Relaxed structures from a DFT study of interstitial B at the C core of the Frank partial of vacancy type in SiC (P63mc)

They can include metastable forms and reference structures, such as a clean host or a free molecule. Learned potentials proposed many of the starting structures, and made any amorphous part.

The defect in the dipole's cell (BC360Si360, charge -1), relaxed in r2SCAN:
721
Lattice="15.9459 -19.0004 0.0069 16.0182 19.0004 0.1043 0 0 12.3107" pbc="T T T"
Si 19.475 -8.425 0.046
C 14.205 -6.494 0.033
C 19.486 -6.539 0.062
Si 15.987 -5.928 0.053
Si 21.24 -5.86 0.067
C 16.041 -4.06 0.082
C 21.259 -3.995 0.085
Si 17.801 -3.436 0.093
Si 12.567 -3.344 0.066
C 17.884 -1.564 0.13
C 12.735 -1.522 0.132
Si 16.143 -0.937 0.132
Si 21.363 -0.914 0.139
C 8.977 2.89 0.088
C 14.29 3.404 0.132
C 19.49 3.418 0.139
Si 10.721 3.734 0.12
Si 21.245 3.985 0.136
Si 16.026 4.051 0.129
C 10.686 5.604 0.095
Si 7.115 5.759 0.06
C 21.273 5.844 0.099
C 16.008 5.926 0.107
Si 12.452 6.369 0.1
Si 17.767 6.566 0.104
C 7.125 7.668 0.059
C 12.468 8.251 0.084
C 17.768 8.459 0.085
Si 10.66 8.68 0.075
Si 15.992 9.075 0.083
Si 11.029 -0.866 0.158
C 11.039 0.921 0.216
C 16.13 0.928 0.162
Si 9.138 1.022 0.198
Si 14.388 1.542 0.165
Si 19.539 1.549 0.202
C 21.276 0.915 0.288
B 7.407 -1.048 0.365
C 25.26 0.459 1.344
C 16.772 -16.746 1.497
C 18.609 -14.182 1.54
C 13.229 -14.041 1.509
Si 15.027 -13.487 1.525
C 15.041 -11.569 1.546
C 9.731 -11.113 1.516
Si 13.286 -10.828 1.536
C 13.272 -8.939 1.548
C 7.951 -8.413 1.5
Si 11.52 -8.164 1.531
C 11.534 -6.286 1.54
C 6.167 -5.723 1.488
Si 8.009 -5.367 1.488
C 8.071 -3.556 1.454
C 2.632 -2.9 1.47
Si 4.471 -2.308 1.463
Si 24.233 -1.105 1.534
C 4.447 -0.339 1.51
Si 0.776 0.328 1.458
Si 27.184 0.528 1.484
Si 2.654 2.893 1.508
Si 20.394 -13.481 1.559
C 20.394 -11.559 1.576
Si 18.603 -10.981 1.566
C 18.598 -9.084 1.579
C 23.927 -8.74 1.596
Si 16.831 -8.451 1.572
Si 22.121 -8.296 1.593
C 16.85 -6.564 1.591
C 22.123 -6.43 1.603
Si 18.614 -5.932 1.603
Si 13.348 -5.839 1.573
Si 23.871 -5.708 1.595
C 18.654 -4.06 1.627
C 13.413 -3.993 1.608
C 23.849 -3.888 1.592
Si 15.192 -3.419 1.625
Si 20.402 -3.402 1.631
Si 9.861 -3.077 1.569
Si 25.502 -2.977 1.589
C 29.111 -2.935 1.57
C 30.883 -0.306 1.555
C 6.304 2.396 1.576
C 27.361 2.517 1.569
Si 29.183 3.024 1.588
Si 8.033 3.317 1.621
Si 23.874 3.794 1.573
C 8.021 5.232 1.614
C 23.93 5.638 1.587
C 13.367 5.836 1.643
C 18.638 5.927 1.647
Si 25.751 5.994 1.602
Si 9.772 6.095 1.628
Si 15.12 6.531 1.643
Si 20.412 6.501 1.637
C 9.796 7.983 1.616
Si 7.982 8.381 1.599
C 15.123 8.419 1.625
C 20.416 8.381 1.619
Si 23.993 8.705 1.606
Si 13.328 8.936 1.62
Si 18.654 9.07 1.623
C 13.321 10.838 1.603
C 18.641 10.966 1.61
Si 11.514 11.297 1.596
Si 22.197 11.384 1.606
Si 16.86 11.63 1.604
C 11.5 13.213 1.586
C 16.843 13.554 1.59
Si 13.221 14.086 1.581
Si 18.643 14.17 1.587
Si 14.973 16.755 1.565
C 15.294 -1.557 1.669
C 20.498 -1.543 1.671
C 10.048 -1.243 1.71
Si 13.562 -0.922 1.679
Si 18.738 -0.937 1.674
C 13.571 0.921 1.711
C 18.699 0.927 1.73
Si 11.814 1.49 1.73
Si 16.959 1.559 1.702
C 11.671 3.314 1.672
C 16.894 3.435 1.671
C 22.09 3.356 1.679
Si 13.4 3.98 1.666
Si 18.638 4.051 1.674
C 8.88 -0.146 1.839
C 7.474 -0.801 1.896
Si 22.168 1.512 1.866
Si 6.131 0.485 2.041
Si 7.243 -2.575 2.821
Si 24.477 1.272 2.828
C 14.032 -16.692 3.02
Si 15.863 -16.094 3.038
C 8.862 -6.027 3.041
Si 5.329 -4.953 3.016
C 5.372 -2.992 2.991
C 1.655 -0.321 3.008
C 28.054 -0.273 3.048
Si 3.468 0.313 3.024
C 15.906 -14.168 3.062
Si 17.704 -13.543 3.08
Si 12.379 -13.304 3.05
C 17.714 -11.624 3.1
C 12.385 -11.393 3.071
Si 15.94 -10.965 3.09
Si 21.26 -10.866 3.123
Si 10.64 -10.586 3.059
C 15.938 -9.071 3.105
C 21.254 -8.98 3.127
C 10.612 -8.704 3.067
Si 14.182 -8.369 3.094
Si 19.474 -8.423 3.123
Si 24.802 -8.037 3.136
Si 8.86 -7.897 3.051
C 14.205 -6.494 3.112
C 19.486 -6.538 3.14
C 24.804 -6.166 3.134
Si 15.987 -5.928 3.131
Si 21.24 -5.86 3.144
Si 10.679 -5.604 3.085
Si 26.526 -5.269 3.131
C 10.737 -3.746 3.12
Si 22.996 -3.315 3.13
C 26.496 -3.34 3.126
Si 28.159 -2.336 3.104
C 23.161 -1.419 3.104
Si 29.951 0.355 3.09
C 3.552 2.265 3.056
Si 5.356 3.025 3.095
C 24.694 3.088 3.092
Si 26.54 3.319 3.116
C 5.35 4.949 3.106
C 26.599 5.239 3.139
Si 7.109 5.768 3.14
Si 23.072 6.32 3.137
C 7.122 7.673 3.138
C 23.075 8.19 3.145
C 10.665 10.563 3.137
C 21.303 10.829 3.15
C 15.975 10.978 3.145
Si 14.176 11.549 3.139
Si 19.542 11.583 3.143
C 14.148 13.491 3.124
C 19.536 13.506 3.129
Si 15.929 14.186 3.124
C 15.896 16.114 3.11
Si 17.717 16.751 3.109
C 16.041 -4.06 3.16
C 21.259 -3.995 3.162
Si 12.566 -3.351 3.152
Si 17.802 -3.435 3.171
C 17.884 -1.564 3.208
C 12.716 -1.526 3.225
Si 11.001 -0.895 3.247
Si 16.142 -0.936 3.21
Si 21.364 -0.914 3.215
C 16.13 0.929 3.239
Si 14.388 1.544 3.238
C 8.962 2.842 3.179
C 14.293 3.406 3.208
C 19.492 3.419 3.217
Si 10.718 3.728 3.198
Si 21.246 3.985 3.214
Si 16.028 4.052 3.206
C 10.679 5.597 3.174
C 21.273 5.844 3.178
C 16.008 5.926 3.185
Si 12.45 6.366 3.177
Si 17.767 6.566 3.183
C 12.466 8.249 3.162
C 17.767 8.458 3.165
Si 10.659 8.68 3.153
Si 21.32 8.944 3.157
Si 15.991 9.074 3.161
C 11.029 0.897 3.29
Si 9.195 0.965 3.338
Si 19.542 1.549 3.278
C 21.279 0.915 3.365
Si 6.059 0.471 4.399
C 25.259 0.459 4.422
Si 7.987 -5.243 4.531
C 8.018 -3.336 4.457
C 2.622 -2.899 4.541
Si 4.45 -2.283 4.533
C 16.758 -16.745 4.58
C 18.601 -14.176 4.623
C 13.228 -14.041 4.587
Si 15.026 -13.486 4.603
C 15.041 -11.569 4.624
C 9.73 -11.111 4.595
Si 18.599 -10.976 4.646
Si 13.286 -10.827 4.614
C 13.272 -8.939 4.627
C 7.944 -8.413 4.584
Si 16.83 -8.45 4.65
Si 11.522 -8.162 4.612
C 11.537 -6.285 4.625
C 6.176 -5.682 4.561
Si 9.834 -3.028 4.646
C 29.107 -2.937 4.65
Si 24.233 -1.105 4.612
C 4.332 -0.338 4.572
C 30.867 -0.307 4.641
Si 0.748 0.328 4.551
Si 27.183 0.528 4.563
C 6.267 2.436 4.649
C 27.361 2.517 4.647
Si 2.635 2.9 4.594
Si 14.966 16.753 4.646
Si 20.382 -13.466 4.65
C 20.39 -11.55 4.66
C 18.597 -9.081 4.657
C 23.927 -8.738 4.675
Si 22.121 -8.295 4.67
C 16.85 -6.564 4.668
C 22.123 -6.428 4.681
Si 18.615 -5.931 4.68
Si 13.351 -5.84 4.654
Si 23.87 -5.707 4.673
C 18.655 -4.06 4.704
C 13.416 -3.993 4.69
C 23.849 -3.888 4.67
Si 15.194 -3.42 4.704
Si 20.403 -3.402 4.708
Si 25.502 -2.977 4.667
C 15.293 -1.556 4.746
C 20.501 -1.543 4.747
Si 29.181 3.024 4.667
Si 8.016 3.318 4.701
C 11.673 3.312 4.741
C 16.897 3.437 4.747
Si 23.875 3.794 4.651
Si 13.404 3.982 4.74
C 8.018 5.231 4.688
C 23.93 5.638 4.665
C 13.367 5.836 4.72
C 18.639 5.927 4.724
Si 25.751 5.995 4.681
Si 9.769 6.096 4.706
Si 15.121 6.531 4.72
Si 20.412 6.502 4.715
C 9.794 7.984 4.693
Si 7.981 8.384 4.677
C 15.122 8.419 4.703
C 20.416 8.383 4.699
Si 23.991 8.706 4.688
Si 13.328 8.936 4.698
Si 18.655 9.075 4.699
C 13.321 10.838 4.681
C 18.644 10.974 4.685
Si 11.513 11.297 4.674
Si 22.207 11.406 4.681
Si 16.86 11.632 4.681
C 11.498 13.213 4.664
C 16.843 13.554 4.666
Si 13.219 14.085 4.66
Si 18.642 14.177 4.662
C 9.957 -1.195 4.811
Si 13.563 -0.921 4.757
Si 18.741 -0.937 4.75
C 13.567 0.922 4.78
C 18.704 0.927 4.805
Si 11.815 1.493 4.806
Si 16.966 1.56 4.775
C 22.09 3.355 4.757
Si 18.64 4.052 4.751
Si 22.168 1.512 4.945
C 8.735 -0.075 4.969
C 7.257 -0.535 5.466
Si 7.179 -2.481 5.918
Si 24.477 1.271 5.907
C 14.028 -16.692 6.101
Si 15.857 -16.093 6.121
C 15.903 -14.167 6.142
Si 12.378 -13.302 6.128
C 12.382 -11.39 6.149
Si 10.636 -10.578 6.136
C 10.603 -8.691 6.143
Si 8.85 -7.86 6.115
C 8.843 -5.961 6.091
Si 5.323 -4.94 6.092
C 5.349 -2.988 6.061
C 1.661 -0.317 6.095
C 28.051 -0.273 6.129
Si 3.481 0.323 6.099
C 3.548 2.267 6.133
Si 17.699 -13.54 6.161
C 17.711 -11.622 6.179
Si 15.939 -10.964 6.169
Si 21.259 -10.86 6.203
C 15.938 -9.071 6.183
C 21.254 -8.977 6.206
Si 14.183 -8.369 6.171
Si 19.474 -8.422 6.201
Si 24.801 -8.036 6.214
C 14.208 -6.495 6.19
C 19.486 -6.537 6.218
C 24.804 -6.166 6.212
Si 15.989 -5.928 6.209
Si 21.241 -5.859 6.223
Si 10.673 -5.581 6.155
Si 26.525 -5.269 6.21
C 16.045 -4.06 6.237
C 21.26 -3.995 6.24
C 10.725 -3.719 6.187
Si 17.804 -3.436 6.248
Si 12.561 -3.342 6.225
Si 22.997 -3.314 6.208
C 26.496 -3.339 6.205
Si 28.158 -2.336 6.184
C 23.162 -1.419 6.182
Si 29.946 0.354 6.175
C 8.974 2.863 6.248
Si 5.356 3.001 6.167
C 24.695 3.088 6.17
Si 26.54 3.32 6.194
C 5.348 4.941 6.187
C 26.598 5.24 6.217
C 10.683 5.601 6.249
Si 7.105 5.767 6.218
Si 23.071 6.32 6.215
C 7.121 7.673 6.214
C 23.072 8.19 6.223
C 12.467 8.251 6.239
C 17.768 8.461 6.241
Si 10.659 8.681 6.23
Si 21.321 8.951 6.232
Si 15.991 9.076 6.238
C 10.665 10.564 6.215
C 21.306 10.842 6.223
C 15.976 10.98 6.222
Si 14.176 11.55 6.216
Si 19.543 11.588 6.22
C 14.149 13.492 6.201
C 19.536 13.51 6.204
Si 15.931 14.187 6.201
C 15.899 16.116 6.188
Si 17.721 16.756 6.189
C 17.889 -1.564 6.283
C 12.705 -1.516 6.293
Si 10.99 -0.875 6.324
Si 16.149 -0.936 6.283
Si 21.365 -0.914 6.293
C 16.138 0.929 6.308
Si 14.401 1.547 6.305
C 14.296 3.408 6.281
C 19.492 3.419 6.295
Si 10.727 3.737 6.271
Si 21.246 3.985 6.292
Si 16.031 4.054 6.282
C 21.273 5.844 6.255
C 16.009 5.928 6.262
Si 12.453 6.369 6.254
Si 17.768 6.568 6.259
C 11.036 0.915 6.365
C 21.279 0.914 6.444
Si 9.204 1.006 6.427
Si 19.542 1.549 6.356
Si 6.311 0.284 7.386
C 8.007 -3.299 7.534
C 25.258 0.46 7.501
C 6.175 -5.672 7.636
Si 7.981 -5.217 7.607
C 2.634 -2.895 7.62
Si 4.466 -2.29 7.604
C 4.466 -0.336 7.571
Si 0.765 0.329 7.634
Si 27.182 0.528 7.643
C 16.761 -16.744 7.66
C 18.6 -14.177 7.7
C 13.228 -14.04 7.666
Si 15.025 -13.485 7.683
Si 20.381 -13.462 7.721
C 15.04 -11.568 7.703
C 20.389 -11.547 7.736
C 9.729 -11.109 7.671
Si 18.599 -10.975 7.724
Si 13.285 -10.826 7.692
C 18.597 -9.08 7.735
C 13.27 -8.937 7.703
C 7.945 -8.402 7.65
Si 16.83 -8.449 7.727
Si 22.121 -8.294 7.749
Si 11.52 -8.157 7.684
C 16.851 -6.563 7.746
C 11.534 -6.28 7.692
Si 13.35 -5.838 7.726
C 23.849 -3.888 7.748
Si 9.833 -3.011 7.723
Si 25.502 -2.976 7.746
C 29.111 -2.935 7.728
Si 24.233 -1.104 7.69
C 30.877 -0.306 7.724
C 6.319 2.345 7.659
C 27.36 2.517 7.726
Si 2.638 2.898 7.668
Si 29.18 3.025 7.747
Si 23.874 3.794 7.729
C 23.93 5.638 7.742
C 11.5 13.213 7.742
C 16.847 13.557 7.743
Si 13.221 14.087 7.737
Si 18.647 14.179 7.741
Si 14.972 16.755 7.726
C 23.927 -8.738 7.752
C 22.123 -6.428 7.76
Si 18.615 -5.931 7.759
Si 23.87 -5.707 7.752
C 18.655 -4.06 7.782
C 13.416 -3.992 7.758
Si 15.196 -3.42 7.778
Si 20.403 -3.401 7.786
C 15.302 -1.557 7.815
C 20.5 -1.543 7.825
Si 13.575 -0.919 7.824
Si 18.741 -0.937 7.828
C 13.596 0.923 7.843
Si 8.033 3.32 7.767
C 11.684 3.322 7.813
C 16.895 3.437 7.825
C 22.09 3.355 7.835
Si 13.411 3.987 7.816
Si 18.639 4.052 7.828
C 8.02 5.233 7.76
C 13.372 5.84 7.796
C 18.639 5.928 7.801
Si 25.751 5.996 7.758
Si 9.773 6.097 7.782
Si 15.124 6.533 7.797
Si 20.412 6.503 7.791
C 9.795 7.984 7.77
Si 7.981 8.384 7.753
C 15.123 8.421 7.78
C 20.416 8.385 7.773
Si 23.992 8.713 7.76
Si 13.329 8.938 7.775
Si 18.655 9.076 7.776
C 13.321 10.839 7.758
C 18.645 10.976 7.761
Si 11.513 11.297 7.752
Si 22.208 11.414 7.758
Si 16.862 11.634 7.758
C 9.979 -1.18 7.89
C 18.701 0.927 7.883
Si 11.859 1.504 7.867
Si 16.962 1.56 7.854
Si 22.167 1.512 8.023
C 8.785 -0.051 8.053
C 7.321 -0.526 8.695
Si 7.206 -2.488 9.049
Si 24.476 1.272 8.985
C 5.367 -2.99 9.143
C 14.032 -16.691 9.18
Si 15.864 -16.093 9.2
C 15.905 -14.167 9.221
Si 17.704 -13.543 9.239
Si 12.378 -13.301 9.206
C 12.383 -11.39 9.226
Si 15.94 -10.965 9.247
Si 10.637 -10.579 9.212
C 10.606 -8.694 9.217
Si 14.182 -8.369 9.248
Si 8.855 -7.87 9.184
C 8.85 -5.982 9.151
Si 10.675 -5.585 9.225
Si 5.33 -4.943 9.175
C 1.725 -0.316 9.159
C 28.055 -0.272 9.208
Si 3.583 0.323 9.154
C 3.572 2.261 9.194
Si 5.37 2.985 9.195
C 24.694 3.089 9.248
C 5.36 4.93 9.235
C 17.713 -11.624 9.257
Si 21.26 -10.864 9.28
C 15.938 -9.071 9.26
C 21.254 -8.979 9.284
Si 19.474 -8.423 9.279
Si 24.802 -8.037 9.292
C 14.206 -6.493 9.265
C 19.486 -6.538 9.296
C 24.805 -6.166 9.29
Si 15.988 -5.928 9.286
Si 21.24 -5.859 9.301
Si 26.526 -5.268 9.287
C 16.043 -4.06 9.314
C 21.259 -3.995 9.318
C 10.73 -3.727 9.252
Si 17.803 -3.435 9.325
Si 12.567 -3.346 9.297
Si 22.996 -3.314 9.286
C 26.497 -3.339 9.282
Si 28.161 -2.334 9.261
C 23.16 -1.419 9.26
Si 29.954 0.355 9.254
C 8.995 2.882 9.318
Si 26.54 3.32 9.272
Si 10.74 3.744 9.348
C 26.598 5.241 9.294
C 10.689 5.606 9.326
Si 7.109 5.768 9.289
C 21.273 5.844 9.332
C 16.009 5.927 9.34
Si 23.071 6.321 9.29
Si 12.456 6.371 9.332
Si 17.767 6.567 9.336
C 7.122 7.673 9.289
C 23.074 8.192 9.296
C 12.469 8.252 9.317
C 17.767 8.459 9.316
Si 10.66 8.681 9.308
Si 21.32 8.949 9.306
Si 15.991 9.076 9.316
C 10.666 10.564 9.292
C 21.306 10.838 9.296
C 15.977 10.981 9.299
Si 14.178 11.551 9.294
Si 19.544 11.586 9.298
C 14.152 13.494 9.278
C 19.539 13.51 9.283
Si 15.936 14.19 9.279
C 15.911 16.12 9.266
Si 17.742 16.758 9.269
C 17.887 -1.564 9.361
C 12.741 -1.525 9.359
Si 11.042 -0.875 9.388
Si 16.147 -0.937 9.361
Si 21.363 -0.914 9.372
C 11.124 0.917 9.411
C 16.133 0.928 9.39
Si 14.393 1.545 9.391
Si 19.539 1.549 9.434
C 14.293 3.407 9.361
C 19.49 3.419 9.372
Si 21.245 3.985 9.369
Si 16.029 4.052 9.361
C 21.276 0.915 9.521
Si 9.324 1.053 9.459
Si 6.396 0.433 10.482
C 8.035 -3.396 10.6
C 25.259 0.46 10.578
C 16.779 -16.746 10.734
C 13.228 -14.04 10.743
C 9.73 -11.111 10.748
C 7.948 -8.411 10.725
C 6.173 -5.698 10.715
Si 7.996 -5.278 10.672
C 2.651 -2.892 10.703
Si 4.503 -2.303 10.695
C 4.552 -0.329 10.673
Si 0.8 0.329 10.703
Si 27.183 0.529 10.719
C 6.302 2.412 10.703
Si 2.662 2.889 10.743
C 18.612 -14.186 10.775
Si 15.026 -13.486 10.759
Si 20.399 -13.492 10.796
C 15.04 -11.568 10.78
C 20.397 -11.565 10.812
Si 18.605 -10.983 10.8
Si 13.285 -10.827 10.769
C 18.599 -9.085 10.812
C 13.271 -8.938 10.78
C 23.927 -8.74 10.83
Si 16.831 -8.452 10.805
Si 22.122 -8.295 10.826
Si 11.521 -8.161 10.761
C 16.85 -6.564 10.824
C 22.123 -6.429 10.837
C 11.535 -6.284 10.766
Si 18.614 -5.931 10.836
Si 13.349 -5.839 10.804
Si 23.871 -5.707 10.829
C 13.415 -3.993 10.836
C 23.849 -3.888 10.826
Si 9.848 -3.022 10.791
Si 25.502 -2.976 10.823
C 29.114 -2.933 10.805
Si 24.232 -1.104 10.767
C 30.896 -0.304 10.795
C 27.36 2.518 10.803
Si 29.181 3.025 10.823
Si 8.036 3.331 10.841
Si 23.874 3.795 10.806
C 8.023 5.241 10.833
C 23.93 5.639 10.819
Si 25.751 5.995 10.835
C 9.797 7.985 10.848
Si 7.982 8.381 10.831
C 20.416 8.382 10.848
Si 23.992 8.708 10.836
C 13.322 10.84 10.836
C 18.642 10.967 10.835
Si 11.514 11.297 10.83
Si 22.205 11.397 10.835
Si 16.862 11.633 10.835
C 11.501 13.214 10.819
C 16.848 13.558 10.82
Si 13.223 14.088 10.815
Si 18.65 14.176 10.821
Si 14.979 16.757 10.802
C 18.654 -4.06 10.86
Si 15.194 -3.419 10.856
Si 20.402 -3.402 10.864
C 15.303 -1.557 10.896
C 20.498 -1.543 10.904
C 10.04 -1.197 10.923
Si 13.575 -0.921 10.907
Si 18.738 -0.937 10.907
C 9.002 -0.002 10.943
C 13.584 0.922 10.937
Si 16.958 1.558 10.935
C 11.677 3.317 10.899
C 16.893 3.435 10.905
C 22.089 3.356 10.913
Si 13.404 3.982 10.898
Si 18.637 4.051 10.907
C 13.37 5.837 10.875
C 18.638 5.927 10.879
Si 9.775 6.098 10.86
Si 15.122 6.532 10.875
Si 20.412 6.501 10.868
C 15.124 8.42 10.858
Si 13.329 8.938 10.853
Si 18.654 9.071 10.851
C 18.698 0.927 10.962
Si 11.833 1.494 10.976
Si 22.166 1.512 11.1
C 7.658 0.066 11.708
Si 24.477 1.272 12.062
C 8.857 -6.012 12.238
C 5.327 -3.089 12.236
Si 7.232 -2.876 12.206
C 1.736 -0.316 12.237
Si 3.608 0.324 12.246
C 14.035 -16.691 12.253
Si 15.868 -16.094 12.271
C 15.908 -14.168 12.295
Si 17.707 -13.545 12.313
Si 12.379 -13.303 12.283
C 17.714 -11.626 12.333
C 12.384 -11.392 12.304
Si 15.941 -10.966 12.323
Si 10.639 -10.584 12.29
C 15.939 -9.072 12.337
C 10.611 -8.702 12.295
Si 14.182 -8.369 12.326
Si 8.86 -7.889 12.263
Si 10.676 -5.597 12.303
Si 5.299 -5.002 12.257
C 10.737 -3.74 12.329
Si 28.161 -2.334 12.337
C 23.16 -1.419 12.337
C 28.057 -0.272 12.281
Si 29.957 0.355 12.323
C 3.587 2.256 12.282
Si 5.399 2.942 12.3
C 24.694 3.089 12.325
Si 26.54 3.32 12.349
C 5.373 4.905 12.331
C 15.911 16.12 12.343
Si 17.744 16.758 12.343
Si 21.263 -10.868 12.355
C 21.255 -8.982 12.36
Si 24.802 -8.037 12.369
C 24.805 -6.166 12.367
Si 26.526 -5.268 12.364
Si 22.996 -3.314 12.363
C 26.497 -3.339 12.359
C 26.598 5.24 12.372
Si 23.071 6.32 12.369
C 23.075 8.19 12.375
Si 21.32 8.942 12.385
C 10.666 10.564 12.37
C 21.302 10.826 12.374
C 15.977 10.979 12.377
Si 14.178 11.551 12.372
Si 19.532 11.568 12.376
C 14.152 13.494 12.356
C 19.515 13.476 12.363
Si 15.936 14.19 12.357
